Task: estimate the N12 result for a Zn substitutional on Ga (Zn_Ga) in hafnium gallium carbide Hf2GaC in P6_3/mmc, No. 194 (substituted fraction x = 1/8).
Answer: DOS within ~0.4 eV of E_F 0.384 states/eV per atom

Q: What does optPBE-vdW give for Cu substituting for Cr in WMo3CrC5 in Amm2 (1 in 5) (remark: doubtful: it includes the strain energy of another functional's geometry)?
A: The substitution energy E_sub is 3.52 eV.